Computed values

r2SCAN predicts that Ta8NiC4S8 (space group R-3m, No. 166) ((0001) in-plane biaxial strain of +1%) has a magnetic moment per atom of 0.1 μB per atom.